Crystal & Symmetry & System & Functional & Result \\
\hline
cubic SiC$_{7}$ & P$\bar{4}$3m, no. 215 & - & GFN1-xTB (tight binding) & shear modulus (Hill average) 282.6 GPa; Young's modulus (Hill average) 683.9 GPa; energy of mixing from C and Si in the Fd-3m structure 593.9 meV/atom; Poisson's ratio (Hill average) 0.210; Vickers hardness (empirical estimate) 42.67 GPa; longitudinal speed of sound in a polycrystal 15.17 km/s \\
trigonal Ga$_{2}$CO & P3m1, no. 156 & (11$\bar{2}$0) surface plane, d$_{slab}$ = 9.9 Å & WC & calculated band gap 0.00 eV \\